Calculated properties

rhombohedral AlCu3Ti (R3m, #160) was studied in MACE-MPA-0 (machine-learned potential) (remark: doubtful: the cell and its end members may not have kept one structure), where its formation energy referenced to the I4/m phases of TiCu4 and TiAl4 equals -28.37 meV per atom.
rhombohedral Al2Cu2Ti (R-3m, #166) was studied in LDA (VWN) (remark: doubtful: it includes the strain energy of another functional's geometry), where its formation energy referenced to the I4/m phases of TiCu4 and TiAl4 equals -21.47 meV per atom.
TiAl3Cu (Cm) was studied in GAM (remark: doubtful: it includes the strain energy of another functional's geometry), where its formation energy referenced to the I4/m phases of TiCu4 and TiAl4 equals -4.595 meV per atom.